Relaxed structures from a DFT study of atomic Br adsorbed on Al-terminated Al3Ti(110) precovered with 8.6 Br per nm²

They can include metastable forms and reference structures, such as a clean host or a free molecule. Learned potentials proposed many of the starting structures, and made any amorphous part.

A slab (Al66Br13Ti18), relaxed in rev-vdW-DF2 with the first 48 atoms held:
97
Lattice="10.842 0 0 -2.7105 12.9145 0 0 0 25" pbc="T T F"
Al 1.355 2.152 6
Al 4.066 2.152 6
Al 6.776 2.152 6
Al 9.487 2.152 6
Al -1.355 6.457 6
Al 1.355 6.457 6
Al 4.066 6.457 6
Al 6.776 6.457 6
Al -1.355 10.762 6
Al 1.355 10.762 6
Al 4.066 10.762 6
Al 6.776 10.762 6
Al 0 0 7.355
Ti 2.711 0 7.355
Al 5.421 0 7.355
Ti 8.132 0 7.355
Ti 0 4.305 7.355
Al 2.71 4.305 7.355
Ti 5.421 4.305 7.355
Al 8.132 4.305 7.355
Al 0 8.61 7.355
Ti 2.711 8.61 7.355
Al 5.421 8.61 7.355
Ti 8.131 8.61 7.355
Al 1.355 2.152 8.71
Al 4.066 2.152 8.71
Al 6.776 2.152 8.71
Al 9.487 2.152 8.71
Al -1.355 6.457 8.71
Al 1.355 6.457 8.71
Al 4.066 6.457 8.71
Al 6.776 6.457 8.71
Al -1.355 10.762 8.71
Al 1.355 10.762 8.71
Al 4.066 10.762 8.71
Al 6.776 10.762 8.71
Ti 0 0 10.066
Al 2.711 0 10.066
Ti 5.421 0 10.066
Al 8.132 0 10.066
Al 0 4.305 10.066
Ti 2.71 4.305 10.066
Al 5.421 4.305 10.066
Ti 8.132 4.305 10.066
Ti 0 8.61 10.066
Al 2.711 8.61 10.066
Ti 5.421 8.61 10.066
Al 8.131 8.61 10.066
Al 1.337 2.12 11.409
Al 4.082 2.118 11.414
Al 6.779 2.128 11.425
Al 9.486 2.127 11.424
Al -1.343 6.429 11.402
Al 6.764 6.427 11.402
Al -1.36 10.785 11.365
Al 1.35 10.791 11.404
Al 4.071 10.794 11.404
Al 6.779 10.786 11.366
Al 1.347 6.482 11.547
Al 4.075 6.481 11.548
Ti -0.004 4.256 12.735
Ti 5.426 4.251 12.736
Ti 2.715 0.036 12.792
Ti 8.127 0.045 12.795
Al 2.714 4.196 12.756
Al 8.132 4.368 12.837
Ti 2.711 8.634 12.768
Ti 8.13 8.601 12.771
Al -0.026 8.666 12.844
Al 5.446 8.669 12.845
Al 8.131 12.895 12.825
Al 2.711 12.876 12.863
Al -1.349 10.804 13.964
Al 6.766 10.814 13.965
Al -1.333 6.522 14.074
Al 6.759 6.524 14.074
Al 1.402 10.764 14.104
Al 4.023 10.774 14.103
Al 1.369 2.196 14.192
Al 4.054 2.187 14.203
Al 6.764 2.214 14.22
Al 9.494 2.231 14.212
Al 1.348 7.815 14.965
Al 4.073 7.823 14.969
Br 0.51 5.312 15.163
Br 4.917 5.317 15.158
Br -0.135 12.173 15.626
Br 5.558 12.204 15.619
Br 8.122 9.733 15.753
Br 0.006 1.209 16.091
Br 5.416 1.158 16.078
Br 2.726 3.127 16.196
Br 8.116 3.103 16.154
Br 8.136 6.421 16.163
Br 2.721 10.632 16.283
Br 0.44 8.178 17.075
Br 4.984 8.168 17.081

A slab (Al66Br13Ti18), relaxed in rev-vdW-DF2 with the first 48 atoms held:
97
Lattice="10.842 0 0 -2.7105 12.9145 0 0 0 25" pbc="T T F"
Al 1.355 2.152 6
Al 4.066 2.152 6
Al 6.776 2.152 6
Al 9.487 2.152 6
Al -1.355 6.457 6
Al 1.355 6.457 6
Al 4.066 6.457 6
Al 6.776 6.457 6
Al -1.355 10.762 6
Al 1.355 10.762 6
Al 4.066 10.762 6
Al 6.776 10.762 6
Al 0 0 7.355
Ti 2.711 0 7.355
Al 5.421 0 7.355
Ti 8.132 0 7.355
Ti 0 4.305 7.355
Al 2.71 4.305 7.355
Ti 5.421 4.305 7.355
Al 8.132 4.305 7.355
Al 0 8.61 7.355
Ti 2.711 8.61 7.355
Al 5.421 8.61 7.355
Ti 8.131 8.61 7.355
Al 1.355 2.152 8.71
Al 4.066 2.152 8.71
Al 6.776 2.152 8.71
Al 9.487 2.152 8.71
Al -1.355 6.457 8.71
Al 1.355 6.457 8.71
Al 4.066 6.457 8.71
Al 6.776 6.457 8.71
Al -1.355 10.762 8.71
Al 1.355 10.762 8.71
Al 4.066 10.762 8.71
Al 6.776 10.762 8.71
Ti 0 0 10.066
Al 2.711 0 10.066
Ti 5.421 0 10.066
Al 8.132 0 10.066
Al 0 4.305 10.066
Ti 2.71 4.305 10.066
Al 5.421 4.305 10.066
Ti 8.132 4.305 10.066
Ti 0 8.61 10.066
Al 2.711 8.61 10.066
Ti 5.421 8.61 10.066
Al 8.131 8.61 10.066
Al -1.372 10.761 11.348
Al 6.776 10.757 11.325
Al 1.321 2.165 11.382
Al 6.765 2.156 11.431
Al -1.326 6.478 11.427
Al 1.37 6.486 11.411
Al 4.096 6.485 11.408
Al 6.801 6.477 11.427
Al 4.028 2.128 11.503
Al 9.465 2.148 11.498
Al 1.35 10.742 11.463
Al 4.04 10.746 11.458
Al 2.738 4.419 12.727
Ti 0.052 4.316 12.79
Ti 5.477 4.322 12.776
Al 8.16 4.297 12.795
Ti 2.716 8.604 12.796
Ti 8.14 8.594 12.782
Ti -0.081 12.91 12.82
Ti 5.43 12.894 12.76
Al 10.815 0.081 12.897
Al 0.009 8.682 12.872
Al 5.412 8.651 12.857
Al 2.711 12.883 12.978
Al 1.78 2.256 13.943
Al -1.339 10.8 13.922
Al 6.734 10.751 13.878
Al 7.208 2.108 14.156
Al 4.105 6.429 14.18
Al -1.351 6.451 14.211
Al 1.352 6.479 14.186
Al 6.793 6.476 14.234
Al 4.151 10.911 14.225
Al 1.252 10.976 14.273
Br 5.068 3.05 14.947
Br -0.053 3.249 15.182
Al 8.784 0.205 15.402
Br 2.712 9.229 15.445
Br 8.119 9.63 15.636
Al 2.301 0.271 15.686
Br 8.119 5.441 16.105
Br 2.728 5.467 16.064
Br -0.037 7.483 16.118
Br 5.464 7.521 16.115
Br 7.837 2.083 16.667
Br 4.826 11.461 16.743
Br 10.819 0.04 16.806
Br 0.555 11.282 16.851
Br 2.902 1.896 17.28

A slab (Al66Br13Ti18), relaxed in rev-vdW-DF2 with the first 48 atoms held:
97
Lattice="10.842 0 0 -2.7105 12.9145 0 0 0 25" pbc="T T F"
Al 1.355 2.152 6
Al 4.066 2.152 6
Al 6.776 2.152 6
Al 9.487 2.152 6
Al -1.355 6.457 6
Al 1.355 6.457 6
Al 4.066 6.457 6
Al 6.776 6.457 6
Al -1.355 10.762 6
Al 1.355 10.762 6
Al 4.066 10.762 6
Al 6.776 10.762 6
Al 0 0 7.355
Ti 2.711 0 7.355
Al 5.421 0 7.355
Ti 8.132 0 7.355
Ti 0 4.305 7.355
Al 2.71 4.305 7.355
Ti 5.421 4.305 7.355
Al 8.132 4.305 7.355
Al 0 8.61 7.355
Ti 2.711 8.61 7.355
Al 5.421 8.61 7.355
Ti 8.131 8.61 7.355
Al 1.355 2.152 8.71
Al 4.066 2.152 8.71
Al 6.776 2.152 8.71
Al 9.487 2.152 8.71
Al -1.355 6.457 8.71
Al 1.355 6.457 8.71
Al 4.066 6.457 8.71
Al 6.776 6.457 8.71
Al -1.355 10.762 8.71
Al 1.355 10.762 8.71
Al 4.066 10.762 8.71
Al 6.776 10.762 8.71
Ti 0 0 10.066
Al 2.711 0 10.066
Ti 5.421 0 10.066
Al 8.132 0 10.066
Al 0 4.305 10.066
Ti 2.71 4.305 10.066
Al 5.421 4.305 10.066
Ti 8.132 4.305 10.066
Ti 0 8.61 10.066
Al 2.711 8.61 10.066
Ti 5.421 8.61 10.066
Al 8.131 8.61 10.066
Al 1.351 2.123 11.359
Al 4.089 2.129 11.424
Al 6.79 2.135 11.377
Al 9.475 2.117 11.368
Al 9.471 6.455 11.42
Al 1.337 10.836 11.378
Al 4.048 10.804 11.371
Al 6.785 10.764 11.384
Al 1.328 6.426 11.472
Al 6.758 6.444 11.528
Al -1.381 10.809 11.479
Al 4.049 6.469 11.554
Ti 2.712 0.02 12.741
Ti -0.007 4.194 12.742
Ti 2.679 8.685 12.702
Al 10.804 0.01 12.826
Ti 5.371 4.282 12.796
Al 8.139 4.298 12.832
Ti 8.198 8.614 12.803
Al -0.029 8.881 12.84
Al 2.704 12.913 12.842
Ti 5.423 12.905 12.807
Al 2.666 4.226 12.888
Al 5.422 8.568 12.924
Al 1.337 2.027 14.046
Al 6.635 2.165 14.003
Al 9.536 2.233 13.984
Al -0.712 6.367 13.978
Al 4.183 10.72 14.049
Al 6.841 10.704 14.073
Al 1.499 10.81 14.08
Al 4.017 2.164 14.196
Al 4.057 5.892 14.665
Br 1.964 7.492 14.806
Al 6.514 4.881 15.079
Br 8.044 7.043 15.116
Al -1.636 9.726 15.137
Br -0.346 11.945 15.257
Al 0.616 4.334 15.456
Br 8.133 1.048 15.656
Br 5.015 7.485 16.189
Br 3.025 10.873 16.197
Br 4.584 1.493 16.39
Br 0.798 1.88 16.474
Br 2.874 4.703 16.537
Br 7.238 10.85 16.5
Br -0.463 8.957 16.99
Br 6.862 4.257 17.241
Br -0.533 5.248 17.244

A slab (Al66Br13Ti18), relaxed in rev-vdW-DF2 with the first 48 atoms held:
97
Lattice="10.842 0 0 -2.7105 12.9145 0 0 0 25" pbc="T T F"
Al 1.355 2.152 6
Al 4.066 2.152 6
Al 6.776 2.152 6
Al 9.487 2.152 6
Al -1.355 6.457 6
Al 1.355 6.457 6
Al 4.066 6.457 6
Al 6.776 6.457 6
Al -1.355 10.762 6
Al 1.355 10.762 6
Al 4.066 10.762 6
Al 6.776 10.762 6
Al 0 0 7.355
Ti 2.711 0 7.355
Al 5.421 0 7.355
Ti 8.132 0 7.355
Ti 0 4.305 7.355
Al 2.71 4.305 7.355
Ti 5.421 4.305 7.355
Al 8.132 4.305 7.355
Al 0 8.61 7.355
Ti 2.711 8.61 7.355
Al 5.421 8.61 7.355
Ti 8.131 8.61 7.355
Al 1.355 2.152 8.71
Al 4.066 2.152 8.71
Al 6.776 2.152 8.71
Al 9.487 2.152 8.71
Al -1.355 6.457 8.71
Al 1.355 6.457 8.71
Al 4.066 6.457 8.71
Al 6.776 6.457 8.71
Al -1.355 10.762 8.71
Al 1.355 10.762 8.71
Al 4.066 10.762 8.71
Al 6.776 10.762 8.71
Ti 0 0 10.066
Al 2.711 0 10.066
Ti 5.421 0 10.066
Al 8.132 0 10.066
Al 0 4.305 10.066
Ti 2.71 4.305 10.066
Al 5.421 4.305 10.066
Ti 8.132 4.305 10.066
Ti 0 8.61 10.066
Al 2.711 8.61 10.066
Ti 5.421 8.61 10.066
Al 8.131 8.61 10.066
Al 4.045 2.227 11.349
Al 1.339 6.466 11.346
Al 6.797 2.216 11.396
Al 4.054 6.422 11.377
Al 6.765 6.442 11.431
Al -1.355 6.488 11.374
Al 4.128 10.67 11.354
Al 6.787 10.748 11.421
Al 1.373 2.168 11.484
Al 9.463 2.164 11.532
Al -1.358 10.746 11.516
Al 1.382 10.751 11.485
Ti -0.006 4.347 12.708
Ti 2.669 8.534 12.735
Ti 8.109 8.6 12.735
Al 5.384 0.53 12.844
Ti 5.392 4.294 12.801
Al 2.69 4.446 12.787
Al -0.029 8.547 12.81
Al 5.393 8.521 12.848
Ti 0.041 12.894 12.796
Al 8.115 4.406 12.857
Ti 5.336 12.843 12.944
Al -2.697 12.894 12.869
Al 3.052 11.041 13.629
Al 3.614 2.195 13.952
Al 7.087 2.272 14.144
Al 1.358 6.479 14.065
Al 4.056 6.462 14.128
Al 9.394 6.498 14.075
Al 6.731 10.592 14.11
Al 6.753 6.565 14.233
Al 9.401 1.094 14.932
Br 0.266 3.119 14.913
Al -1.727 9.461 15.013
Br 0.053 11.446 15.087
Al 1.682 0.82 15.225
Br 2.602 9.364 15.286
Br 5.206 3.345 15.415
Al 4.652 12.16 15.466
Br -0.07 6.432 16.119
Br 3.404 6.116 16.385
Br 5.789 10.166 16.417
Br 8.244 2.683 16.451
Br 7.042 6.306 16.544
Br 7.952 12.909 16.718
Br 2.72 1.744 17.127
Br 3.215 12.748 17.146
Br -1.584 9.369 17.309

A slab (Al66Br13Ti18), relaxed in rev-vdW-DF2 with the first 48 atoms held:
97
Lattice="10.842 0 0 -2.7105 12.9145 0 0 0 25" pbc="T T F"
Al 1.355 2.152 6
Al 4.066 2.152 6
Al 6.776 2.152 6
Al 9.487 2.152 6
Al -1.355 6.457 6
Al 1.355 6.457 6
Al 4.066 6.457 6
Al 6.776 6.457 6
Al -1.355 10.762 6
Al 1.355 10.762 6
Al 4.066 10.762 6
Al 6.776 10.762 6
Al 0 0 7.355
Ti 2.711 0 7.355
Al 5.421 0 7.355
Ti 8.132 0 7.355
Ti 0 4.305 7.355
Al 2.71 4.305 7.355
Ti 5.421 4.305 7.355
Al 8.132 4.305 7.355
Al 0 8.61 7.355
Ti 2.711 8.61 7.355
Al 5.421 8.61 7.355
Ti 8.131 8.61 7.355
Al 1.355 2.152 8.71
Al 4.066 2.152 8.71
Al 6.776 2.152 8.71
Al 9.487 2.152 8.71
Al -1.355 6.457 8.71
Al 1.355 6.457 8.71
Al 4.066 6.457 8.71
Al 6.776 6.457 8.71
Al -1.355 10.762 8.71
Al 1.355 10.762 8.71
Al 4.066 10.762 8.71
Al 6.776 10.762 8.71
Ti 0 0 10.066
Al 2.711 0 10.066
Ti 5.421 0 10.066
Al 8.132 0 10.066
Al 0 4.305 10.066
Ti 2.71 4.305 10.066
Al 5.421 4.305 10.066
Ti 8.132 4.305 10.066
Ti 0 8.61 10.066
Al 2.711 8.61 10.066
Ti 5.421 8.61 10.066
Al 8.131 8.61 10.066
Al 9.493 2.143 11.405
Al 1.388 2.177 11.444
Al 4.101 2.172 11.358
Al -1.344 6.448 11.4
Al 1.38 6.483 11.362
Al 6.757 6.454 11.351
Al -1.381 10.726 11.431
Al 1.33 10.757 11.379
Al 4.054 10.765 11.392
Al 4.048 6.469 11.494
Al 6.761 10.742 11.505
Al 6.799 2.162 11.563
Ti 8.119 8.569 12.721
Ti -0.022 4.329 12.82
Al 2.697 4.348 12.846
Ti 5.36 4.375 12.779
Ti 2.697 8.636 12.751
Al 5.404 8.563 12.793
Al -0.008 8.662 12.835
Ti 5.41 12.838 12.803
Ti -0.001 12.878 12.796
Al 5.424 0.009 12.89
Al 8.128 4.387 12.887
Al 8.11 12.864 12.935
Al 3.963 2.164 13.912
Al 1.194 6.455 13.944
Al 6.694 6.497 14.019
Al 1.127 2.112 14.079
Al 9.27 2.068 14.062
Al 4.175 10.652 14.083
Al 1.495 10.766 14.086
Al 9.402 6.561 14.154
Al -1.163 10.878 14.191
Al 6.542 11.801 15.039
Al 7.074 0.745 15.122
Br 5.824 3.084 15.148
Al 4.349 5.491 15.193
Br 7.917 9.542 15.155
Br 2.809 7.578 15.348
Br 0.631 4.035 15.542
Br 2.698 1.099 15.743
Br 0.398 10.435 16.257
Br 8.711 2.463 16.404
Br 6.308 6.642 16.428
Br -0.879 6.873 16.436
Br 4.849 10.144 16.378
Br 7.772 12.435 16.93
Br 5.869 0.193 17.028
Br 3.526 4.648 17.218

A slab (Al66Br13Ti18), relaxed in rev-vdW-DF2 with the first 48 atoms held:
97
Lattice="10.842 0 0 -2.7105 12.9145 0 0 0 25" pbc="T T F"
Al 1.355 2.152 6
Al 4.066 2.152 6
Al 6.776 2.152 6
Al 9.487 2.152 6
Al -1.355 6.457 6
Al 1.355 6.457 6
Al 4.066 6.457 6
Al 6.776 6.457 6
Al -1.355 10.762 6
Al 1.355 10.762 6
Al 4.066 10.762 6
Al 6.776 10.762 6
Al 0 0 7.355
Ti 2.711 0 7.355
Al 5.421 0 7.355
Ti 8.132 0 7.355
Ti 0 4.305 7.355
Al 2.71 4.305 7.355
Ti 5.421 4.305 7.355
Al 8.132 4.305 7.355
Al 0 8.61 7.355
Ti 2.711 8.61 7.355
Al 5.421 8.61 7.355
Ti 8.131 8.61 7.355
Al 1.355 2.152 8.71
Al 4.066 2.152 8.71
Al 6.776 2.152 8.71
Al 9.487 2.152 8.71
Al -1.355 6.457 8.71
Al 1.355 6.457 8.71
Al 4.066 6.457 8.71
Al 6.776 6.457 8.71
Al -1.355 10.762 8.71
Al 1.355 10.762 8.71
Al 4.066 10.762 8.71
Al 6.776 10.762 8.71
Ti 0 0 10.066
Al 2.711 0 10.066
Ti 5.421 0 10.066
Al 8.132 0 10.066
Al 0 4.305 10.066
Ti 2.71 4.305 10.066
Al 5.421 4.305 10.066
Ti 8.132 4.305 10.066
Ti 0 8.61 10.066
Al 2.711 8.61 10.066
Ti 5.421 8.61 10.066
Al 8.131 8.61 10.066
Al 4.06 10.713 11.314
Al 4.075 2.187 11.368
Al 6.766 2.166 11.434
Al 4.069 6.435 11.366
Al 6.772 6.441 11.43
Al -1.337 6.49 11.373
Al 1.361 6.472 11.37
Al 6.767 10.741 11.422
Al 1.372 2.169 11.471
Al 9.47 2.17 11.546
Al -1.36 10.745 11.509
Al 1.39 10.767 11.524
Ti 0.02 4.353 12.706
Ti 8.132 8.596 12.731
Ti 5.407 4.293 12.791
Al 2.722 4.422 12.767
Al 0.001 8.558 12.832
Ti 2.709 8.553 12.761
Ti 0.003 12.909 12.761
Al 5.414 0.146 12.861
Al 8.122 4.402 12.867
Al 5.423 8.549 12.856
Al -2.693 12.866 12.88
Ti 5.4 12.862 12.994
Al 3.947 10.694 13.831
Al 3.763 2.074 13.931
Al 9.412 6.479 14.049
Al 7.02 2.239 14.123
Al 4.101 6.432 14.069
Al 1.38 6.467 14.132
Al 6.79 10.582 14.129
Al 6.779 6.58 14.246
Al 9.509 1.307 14.855
Br 0.435 3.208 14.941
Al -1.684 9.464 15.009
Br 0.086 11.448 15.012
Al 1.737 0.818 15.224
Br 2.591 9.425 15.322
Br 5.182 3.345 15.435
Al 4.87 12.389 15.612
Br 3.178 6.016 16.25
Br -0.222 6.454 16.159
Br 8.3 2.902 16.317
Br 5.876 10.273 16.503
Br 6.837 6.44 16.585
Br 10.64 0.163 16.737
Br 2.81 1.611 17.163
Br -1.548 9.466 17.309
Br 3.399 12.9 17.274

A slab (Al66Br13Ti18), relaxed in rev-vdW-DF2 with the first 48 atoms held:
97
Lattice="10.842 0 0 -2.7105 12.9145 0 0 0 25" pbc="T T F"
Al 1.355 2.152 6
Al 4.066 2.152 6
Al 6.776 2.152 6
Al 9.487 2.152 6
Al -1.355 6.457 6
Al 1.355 6.457 6
Al 4.066 6.457 6
Al 6.776 6.457 6
Al -1.355 10.762 6
Al 1.355 10.762 6
Al 4.066 10.762 6
Al 6.776 10.762 6
Al 0 0 7.355
Ti 2.711 0 7.355
Al 5.421 0 7.355
Ti 8.132 0 7.355
Ti 0 4.305 7.355
Al 2.71 4.305 7.355
Ti 5.421 4.305 7.355
Al 8.132 4.305 7.355
Al 0 8.61 7.355
Ti 2.711 8.61 7.355
Al 5.421 8.61 7.355
Ti 8.131 8.61 7.355
Al 1.355 2.152 8.71
Al 4.066 2.152 8.71
Al 6.776 2.152 8.71
Al 9.487 2.152 8.71
Al -1.355 6.457 8.71
Al 1.355 6.457 8.71
Al 4.066 6.457 8.71
Al 6.776 6.457 8.71
Al -1.355 10.762 8.71
Al 1.355 10.762 8.71
Al 4.066 10.762 8.71
Al 6.776 10.762 8.71
Ti 0 0 10.066
Al 2.711 0 10.066
Ti 5.421 0 10.066
Al 8.132 0 10.066
Al 0 4.305 10.066
Ti 2.71 4.305 10.066
Al 5.421 4.305 10.066
Ti 8.132 4.305 10.066
Ti 0 8.61 10.066
Al 2.711 8.61 10.066
Ti 5.421 8.61 10.066
Al 8.131 8.61 10.066
Al 4.046 2.224 11.35
Al 1.339 6.466 11.349
Al 4.129 10.671 11.34
Al 6.791 2.209 11.401
Al 4.054 6.423 11.375
Al 6.765 6.443 11.432
Al -1.355 6.489 11.374
Al 6.788 10.749 11.421
Al 1.371 2.169 11.483
Al 9.461 2.165 11.534
Al -1.356 10.747 11.514
Al 1.394 10.758 11.505
Ti -0.006 4.348 12.709
Ti 2.669 8.533 12.738
Ti 8.108 8.603 12.735
Al 5.378 0.495 12.841
Ti 5.391 4.295 12.8
Al 2.69 4.445 12.785
Al -0.029 8.549 12.813
Al 5.389 8.531 12.848
Ti 0.027 12.9 12.791
Al 8.113 4.403 12.859
Al -2.703 12.892 12.871
Ti 5.336 12.843 12.954
Al 3.146 11.009 13.648
Al 3.62 2.187 13.947
Al 7.074 2.267 14.142
Al 1.357 6.477 14.077
Al 4.058 6.46 14.119
Al 9.391 6.498 14.069
Al 6.729 10.591 14.114
Al 6.751 6.572 14.235
Al 9.407 1.121 14.928
Br 0.279 3.129 14.918
Al -1.723 9.467 15.01
Br 0.061 11.448 15.073
Al 1.688 0.819 15.229
Br 2.605 9.362 15.301
Br 5.2 3.344 15.416
Al 4.681 12.182 15.493
Br -0.098 6.433 16.123
Br 8.246 2.707 16.443
Br 3.364 6.094 16.364
Br 5.802 10.176 16.432
Br 7.005 6.332 16.552
Br 10.66 0.013 16.721
Br 2.73 1.727 17.136
Br 3.231 12.759 17.164
Br -1.576 9.385 17.307

A slab (Al66Br13Ti18), relaxed in rev-vdW-DF2 with the first 48 atoms held:
97
Lattice="10.842 0 0 -2.7105 12.9145 0 0 0 25" pbc="T T F"
Al 1.355 2.152 6
Al 4.066 2.152 6
Al 6.776 2.152 6
Al 9.487 2.152 6
Al -1.355 6.457 6
Al 1.355 6.457 6
Al 4.066 6.457 6
Al 6.776 6.457 6
Al -1.355 10.762 6
Al 1.355 10.762 6
Al 4.066 10.762 6
Al 6.776 10.762 6
Al 0 0 7.355
Ti 2.711 0 7.355
Al 5.421 0 7.355
Ti 8.132 0 7.355
Ti 0 4.305 7.355
Al 2.71 4.305 7.355
Ti 5.421 4.305 7.355
Al 8.132 4.305 7.355
Al 0 8.61 7.355
Ti 2.711 8.61 7.355
Al 5.421 8.61 7.355
Ti 8.131 8.61 7.355
Al 1.355 2.152 8.71
Al 4.066 2.152 8.71
Al 6.776 2.152 8.71
Al 9.487 2.152 8.71
Al -1.355 6.457 8.71
Al 1.355 6.457 8.71
Al 4.066 6.457 8.71
Al 6.776 6.457 8.71
Al -1.355 10.762 8.71
Al 1.355 10.762 8.71
Al 4.066 10.762 8.71
Al 6.776 10.762 8.71
Ti 0 0 10.066
Al 2.711 0 10.066
Ti 5.421 0 10.066
Al 8.132 0 10.066
Al 0 4.305 10.066
Ti 2.71 4.305 10.066
Al 5.421 4.305 10.066
Ti 8.132 4.305 10.066
Ti 0 8.61 10.066
Al 2.711 8.61 10.066
Ti 5.421 8.61 10.066
Al 8.131 8.61 10.066
Al 9.49 2.143 11.405
Al 1.384 2.178 11.445
Al 4.098 2.172 11.358
Al -1.346 6.45 11.4
Al 1.378 6.483 11.363
Al 6.755 6.453 11.351
Al -1.385 10.726 11.431
Al 1.326 10.758 11.38
Al 4.05 10.764 11.392
Al 4.046 6.47 11.495
Al 6.756 10.742 11.505
Al 6.796 2.161 11.562
Ti 8.112 8.57 12.722
Ti -0.028 4.33 12.818
Al 2.691 4.35 12.846
Ti 5.355 4.375 12.778
Ti 2.689 8.636 12.751
Al 5.396 8.566 12.792
Al -0.016 8.664 12.835
Ti 5.403 12.836 12.802
Ti -0.008 12.877 12.796
Al 5.416 0.009 12.888
Al 8.122 4.386 12.886
Al 8.102 12.862 12.934
Al 3.953 2.163 13.912
Al 1.183 6.457 13.944
Al 6.684 6.498 14.02
Al 1.116 2.113 14.079
Al 9.259 2.064 14.061
Al 4.167 10.652 14.083
Al 1.488 10.766 14.088
Al 9.391 6.559 14.152
Al -1.169 10.877 14.194
Al 6.534 11.8 15.039
Al 7.064 0.741 15.12
Br 5.817 3.08 15.148
Al 4.341 5.487 15.194
Br 7.91 9.54 15.157
Br 2.803 7.575 15.345
Br 0.631 4.043 15.536
Br 2.686 1.094 15.74
Br 0.39 10.433 16.259
Br 8.709 2.464 16.4
Br 6.3 6.64 16.429
Br -0.886 6.874 16.432
Br 4.842 10.143 16.377
Br 7.764 12.432 16.929
Br 5.859 0.194 17.027
Br 3.52 4.644 17.218

A slab (Al66Br13Ti18), relaxed in rev-vdW-DF2 with the first 48 atoms held:
97
Lattice="10.842 0 0 -2.7105 12.9145 0 0 0 25" pbc="T T F"
Al 1.355 2.152 6
Al 4.066 2.152 6
Al 6.776 2.152 6
Al 9.487 2.152 6
Al -1.355 6.457 6
Al 1.355 6.457 6
Al 4.066 6.457 6
Al 6.776 6.457 6
Al -1.355 10.762 6
Al 1.355 10.762 6
Al 4.066 10.762 6
Al 6.776 10.762 6
Al 0 0 7.355
Ti 2.711 0 7.355
Al 5.421 0 7.355
Ti 8.132 0 7.355
Ti 0 4.305 7.355
Al 2.71 4.305 7.355
Ti 5.421 4.305 7.355
Al 8.132 4.305 7.355
Al 0 8.61 7.355
Ti 2.711 8.61 7.355
Al 5.421 8.61 7.355
Ti 8.131 8.61 7.355
Al 1.355 2.152 8.71
Al 4.066 2.152 8.71
Al 6.776 2.152 8.71
Al 9.487 2.152 8.71
Al -1.355 6.457 8.71
Al 1.355 6.457 8.71
Al 4.066 6.457 8.71
Al 6.776 6.457 8.71
Al -1.355 10.762 8.71
Al 1.355 10.762 8.71
Al 4.066 10.762 8.71
Al 6.776 10.762 8.71
Ti 0 0 10.066
Al 2.711 0 10.066
Ti 5.421 0 10.066
Al 8.132 0 10.066
Al 0 4.305 10.066
Ti 2.71 4.305 10.066
Al 5.421 4.305 10.066
Ti 8.132 4.305 10.066
Ti 0 8.61 10.066
Al 2.711 8.61 10.066
Ti 5.421 8.61 10.066
Al 8.131 8.61 10.066
Al 6.73 6.447 11.339
Al 6.728 10.773 11.35
Al 1.389 2.158 11.357
Al 4.109 2.15 11.407
Al 6.825 2.153 11.357
Al 9.526 2.154 11.381
Al 1.321 6.435 11.424
Al 1.313 10.776 11.416
Al 4.043 10.771 11.547
Al 4.052 6.448 11.557
Al 9.462 6.469 11.558
Al -1.381 10.752 11.558
Ti 2.741 0.05 12.72
Ti 8.184 0.036 12.726
Ti 0.022 4.269 12.732
Ti 5.476 4.258 12.729
Al 0.009 0.093 12.783
Al 8.142 4.188 12.779
Al 5.419 0.04 12.879
Al 2.713 4.279 12.887
Ti 2.735 8.609 12.872
Al 5.459 8.61 12.874
Ti 8.15 8.605 12.948
Al 0.008 8.62 12.977
Al 6.971 6.416 13.85
Al 6.969 10.782 13.881
Al 6.763 2.129 14.043
Al 1.387 2.166 14.033
Al 1.448 6.455 14.103
Al 1.485 10.793 14.078
Al 9.487 2.113 14.167
Al 4.069 2.16 14.181
Al 3.882 7.218 14.922
Al 3.83 9.92 15.005
Br -0.533 5.182 15.202
Br -0.452 12.011 15.172
Br 5.392 5.239 15.296
Al -1.792 9.918 15.288
Br 5.326 11.947 15.275
Al 8.923 7.254 15.458
Br 0.307 1.778 16.191
Br 7.737 2.573 16.219
Br 4.026 2.137 16.534
Br 2.373 6.031 16.497
Br -0.124 8.565 16.635
Br 2.375 11.089 16.592
Br 4.987 8.56 16.716
Br 7.942 10.68 17.227
Br 7.916 6.498 17.425
